First-principles data

1. BaPd<sub>2</sub>Al<sub>5</sub>(100) slab [Immm], 10.4 Å film: DFT-PBEsol E<sub>surf</sub> 1.23 J m-2
2. SbTeSe [P-1]: SOGGA calculated band gap 0.00 eV
3. HgZn<sub>2</sub>CdS<sub>4</sub> [Pm]: vdW-DF3-opt1 average electron effective mass 0.09 m_e
4. YAM (Y<sub>4</sub>Al<sub>2</sub>O<sub>9</sub>): DFT-HSE06 calculated width of the largest electronic gap close to E<sub>F</sub> 6.046 eV, calculated HOMO-LUMO gap 6.046 eV
5. BaSr<sub>3</sub>SnS<sub>5</sub> [Cm]: DFT-r2SCAN (remark: doubtful: the cell and its end members may not have kept one structure) mixing energy relative to Sr<sub>4</sub>SnS<sub>5</sub> and Ba<sub>4</sub>SnS<sub>5</sub> in the I4/m structure 9.484 meV per atom
6. WInO<sub>4</sub> [Cmmm]: DFT-r2SCAN E<sub>f</sub> -1.99 eV atom⁻¹
7. Sc<sub>2</sub>Pt<sub>3</sub>Sn [P-3m1], Pb atom occupying a Sn lattice site, 1 in 6: DFT-PBEsol DOS within ~0.4 eV of E<sub>F</sub> 0.489 states/eV per atom
8. SrEuAu<sub>2</sub>Zn<sub>4</sub>Ge<sub>2</sub> [Amm2]: MACE-MPA-0 (machine-learned potential) isotropic shear modulus μ (Hill approximation) 24.47 GPa, Hill-averaged Young's modulus 65.18 GPa, highest zone-center phonon frequency of the computed cell 198.6 1/cm, mixing energy relative to EuAuZn<sub>2</sub>Ge and SrAuZn<sub>2</sub>Ge in the I4mm structure 2.106 meV per atom, ν<sub>H</sub> 0.332, aggregate compressional wave velocity V<sub>P</sub> 3.433 km/s
9. In<sub>4</sub>P<sub>3</sub>As [Pmm2], S atom occupying an As lattice site, 1 in 4: DFT-HSE06 calculated width of the largest electronic gap close to E<sub>F</sub> 0.979 eV, calculated HOMO-LUMO gap 0.000 eV
10. In<sub>2</sub>PAs(010) slab [Pmc2<sub>1</sub>], 7.3 Å film: optB86b-vdW calculated min. direct gap 0.867 eV
11. ThCrS<sub>3</sub>(100) slab [Pnma], 7.1 Å film: DFT-HSE06 (remark: not the ground state; doubtful: it includes the strain energy of another functional's geometry) E<sub>surf</sub> 0.45 J m-2
12. Zr<sub>4</sub>Ru<sub>7</sub>Ge<sub>6</sub> [Im-3m], neutral Ru vacancy (12-fold site), 34-atom cell: DFT-r2SCAN DOS within ~0.4 eV of E<sub>F</sub> 0.524 states/eV per atom
13. RhAuSn<sub>2</sub>(10-10) slab [P-3m1], 10.8 Å film: vdW-DF3-opt2 vacuum work function 4.56 eV
14. ScTi<sub>7</sub>As<sub>8</sub> [Cm]: BEEF-vdW DOS within ~0.4 eV of E<sub>F</sub> 0.560 states/eV per atom
15. RuIrCuAl [P4mm], Pd atom occupying a Cu lattice site, 1 in 8: PET-OMat-S (machine-learned potential) substitutional energy -0.71 eV
16. Ta3NbCo12 [P-6m2], neutral Ta vacancy (site 1 of 2), 48-atom cell: r2SCAN+rVV10 DOS within ~0.4 eV of E<sub>F</sub> 0.690 states/eV per atom, spin polarisation of the electronic states near the Fermi level -55.24 %, total spin magnetic moment of the cell 28.9 μ_B, max. atomic spin moment m<sub>s</sub> 1.504 μ_B